Computed values

Ba2ZrGeO6 in Fm-3m, Ga substituting for Ge, 1 in 4 / DFT (r2SCAN) (remark: doubtful) / net magnetic moment of the simulation cell (spin only): 0.329 μ_B / largest local spin magnetic moment μ_spin: 0.030 μ_B
La2FeAlO6 in R-3, neutral Al-on-Fe antisite, 40-atom cell / DFT (r2SCAN) (remark: not the ground state) / net magnetic moment of the simulation cell (spin only): 15 μ_B / largest local spin magnetic moment μ_spin: 4.045 μ_B
Hf3Si3N8 in C2, No. 5, neutral vacant silicon site (VSi) (site 2 of 2), 28-atom simulation cell / DFT (r2SCAN) (remark: doubtful: the cell, or its vacuum, may be too small for this result) / net magnetic moment of the simulation cell (spin only): 2 μ_B / largest local spin magnetic moment μ_spin: 0.339 μ_B
chalcopyrite CuGaSe2 in I-42d, Ru substituting for Cu, 1 in 10 / DFT (PBEsol) / net magnetic moment of the simulation cell (spin only): 2.926 μ_B / largest local spin magnetic moment μ_spin: 1.529 μ_B
Mn4TaHf3 in P4/mmm, No. 123, substitutional bismuth on the tantalum site (BiTa), 1-in-4 replacement / MS0 (remark: doubtful) / net magnetic moment of the simulation cell (spin only): 7.332 μ_B
ordered Rb0.75K0.25H in Pm-3m, No. 221, substitutional oxygen on the hydrogen site (OH) (next to 2 K and 4 Rb), 1-in-16 replacement / DFT (r2SCAN) / net magnetic moment of the simulation cell (spin only): 1 μ_B / largest local spin magnetic moment μ_spin: 0.651 μ_B
ordered RbSr0.5Ca0.5As in P-4m2, No. 115, neutral vacant calcium site (VCa), 24-atom simulation cell / DFT (PBEsol) / net magnetic moment of the simulation cell (spin only): 1.994 μ_B / largest local spin magnetic moment μ_spin: 0.136 μ_B
Ga5Mn in Cm, No. 8 / hybrid DFT (HSE06) / net magnetic moment of the simulation cell (spin only): 11.1 μ_B / largest local spin magnetic moment μ_spin: 3.150 μ_B
CdZnO2 in Cm, Cu substituting for Cd (site 2 of 2), 12.5% Cu / DFT (r2SCAN) / net magnetic moment of the simulation cell (spin only): 1.001 μ_B / largest local spin magnetic moment μ_spin: 0.649 μ_B
HfRhNi2 in P4/mmm, Ag substituting for Rh, 1 in 8 / DFT (PBEsol) (remark: doubtful: two programs disagree under PBEsol) / net magnetic moment of the simulation cell (spin only): 0.000 μ_B
Rh2CuO4 in Fd-3m, No. 227, substitutional fluorine on the oxygen site (FO), 1-in-16 replacement / DFT (PBEsol) / net magnetic moment of the simulation cell (spin only): 0.000 μ_B / largest local spin magnetic moment μ_spin: 0.000 μ_B
AlInMgSe4 in I-4, No. 82, substitutional germanium on the aluminum site (GeAl), 1-in-8 replacement / r2SCAN+D3(BJ)-ATM / net magnetic moment of the simulation cell (spin only): 1 μ_B / largest local spin magnetic moment μ_spin: 0.171 μ_B
GeSiN2O in Cc, No. 9, substitutional gallium on the silicon site (GaSi), 25% Ga-doped / DFT (r2SCAN) / net magnetic moment of the simulation cell (spin only): 0.999 μ_B / largest local spin magnetic moment μ_spin: 0.269 μ_B
Ga2GeO5 in Pnnm, No. 58, substitutional vanadium on the germanium site, 1-in-4 replacement / DFT (PBEsol) / net magnetic moment of the simulation cell (spin only): 1 μ_B
GaInCd3O6 in R3m, No. 160, substitutional nitrogen on the oxygen site (NO) (site 5 of 6), 4.17% N-doped / DFT-LDA / net magnetic moment of the simulation cell (spin only): 1.073 μ_B / largest local spin magnetic moment μ_spin: 0.580 μ_B
V5S8 in C2/m, No. 12, substitutional tantalum on the vanadium site (Ta(V)) (site 2 of 3), 1-in-10 replacement / hybrid DFT (HSE06) (remark: doubtful: the cells may be in different spin or electronic states, so their differences needn't come from the stated change) / net magnetic moment of the simulation cell (spin only): 18 μ_B